Simulation summary

| formula | space group | case | method | remark | result |
|---|---|---|---|---|---|
| Ni<sub>2</sub>Al<sub>3</sub> intermetallic | P-3m1, no. 164 | vacancy-mediated migration of Cr, Ni-site substitutional–vacancy pair, vacancy also on the Ni site | r2SCAN | not checked against measurements | solute–vacancy binding enthalpy at 0 K (positive when the pair is bound) 0.29 eV |
| Co substituting for Ru at the coincidence interface of RuAl(110) with Ti-terminated TiN(111) | - | one solute atom per 1.64 nm², matched at 13:21 surface cells, rotated by 11.3°, TiN strained by 1.7% and -1.2% | PBEsol | not checked against measurements; an idealized interface, with no sites tried inside the TiN | segregation energy at the most stable site, relative to a substitutional site in bulk RuAl (negative = favorable segregation) -0.09 eV |
| an O vacancy with added NH near the interface of amorphous HfO2 on amorphous SiO2 | - | 1.2 Å into the amorphous HfO2 from interface 1 | r2SCAN | one site in one model; a metastable level in HSE06; the passivant doesn't stay bonded at the defect; includes a wider rearrangement of the stack; the same calculation in HSE06 missed its lab check | (+3/+2) charge transition level above the a-HfO<sub>2</sub> VBM 1.41 eV |
| BiSbTe<sub>3</sub> | P2/m, no. 10 | Co replacing Bi, atomically ordered alloy | DD-RSH-CAM | this charge state isn't settled | distance between Co and its nearest neighbor Te in the -1 charge state 2.84 Å; off-centre displacement of the Co atom at charge -1 0.08 Å |
| Mo<sub>3</sub>Al intermetallic | Pm-3n, no. 223 | self-supporting film (orientation (100), thickness 1.18 nm), 9-atomic-layer slab, Al/Mo termination on both surfaces, T = 300 K, transport along the higher-conductivity in-plane <100> direction | PBEsol on rescaled r²SCAN geometries | not checked against measurements | G<sub>ball</sub>/W (ΔE<sub>F</sub> = -0.2 eV) 11.9 G₀/nm; G<sub>ball</sub>/W (ΔE<sub>F</sub> = -0.1 eV) 12.0 G₀/nm; G<sub>ball</sub>/W (ΔE<sub>F</sub> = +0.1 eV) 12.2 G₀/nm; G<sub>ball</sub>/W (ΔE<sub>F</sub> = +0.2 eV) 11.9 G₀/nm |
| SiH(NMe2)3 adsorbed on hydroxylated monoclinic HfO2(001), with 7.6 bridging OH per nm² | - | coverage 0.95 per nm², intact | ωB97M-V//r²SCAN+rVV10 | not checked against measurements | E<sub>ads</sub> (negative for stable adsorption) -1.16 eV |
| intermediate of the gas-phase reaction Hf(N(CH3)2)4 + Si(NH2)4 → Hf(N(CH3)2)3(NH2) + Si(NH2)3(N(CH3)2) | - | singlet, with both the old and the new bonds; second reactant: a molecular model of an amino group; surface modeled: silicon nitride | ωB97X-D3(BJ) | - | entropy minus the summed entropies of the isolated reactants, all at 1 bar and 298 K -237.6 J/(mol K); additional inter-reactant Hf–N bond distance 2.42 Å; order of the additional hafnium-nitrogen bond between the two reacting species from Mayer analysis 0.39; net Hirshfeld charge on the first reactant moiety -0.06 e |
| w-AlN:Fe with Fe at 8.33% of cation sites | - | fully relaxed Al<sub>44</sub>Fe<sub>4</sub>N<sub>48</sub> supercell, one special quasi-random structure | r²SCAN+rVV10 | not checked against measurements | a lattice parameter 3.114 Å; lattice parameter c 4.990 Å |
| monoclinic ZrO2 | P21/c | Mg on Zr's site, charge -2 | HSE06 | - | spring constant for stretching between magnesium and the 3rd closest oxygen atom 0.6 eV/Å² |
| NH<sub>2</sub>-terminated α-cristobalite SiO<sub>2</sub>(101) (4.9 NH<sub>2</sub>/nm²) | - | band of the wag of NH2 bonded to Hf and Si (mixed with the rock of NH2 bonded to Si; Si-N stretch of NH2 bonded to Si; the lower in wavenumber of 2 such; one mode per cell) at the reacting site after the step N-H* + HfCl4 → N-HfCl3* + HCl, A<sub>cell</sub> = 1.6 nm² | HSE06-D3(BJ) | such values missed their lab check in r2SCAN+rVV10; one of several forms of this termination; the product may have lower forms | ν̃_harm 912 cm⁻¹ |
| amorphous In-Ga-Zn-O (In:Ga:Zn = 2:3:1) | - | O atom (bonded to 1 In, 1 Ga and 1 Zn; 3.68 Å from the defect) at interstitial H (charge +1; as a hydroxyl; nearest metals Ga at 2.5 Å, In at 2.7 Å, In at 2.9 Å, Zn at 3.1 Å and Ga at 3.1 Å) | LAK on r²SCAN geometries | such values missed their lab check; a learned potential made the glass | ¹⁷O C_Q 4.46 MHz |
| 2H-MoSe<sub>2</sub> | - | Ir replacing Mo | DD-RSH-CAM | a charge may not be stable; a lower state may be missing; a further charge may be stable | lower limit of the stable charge states -1 e |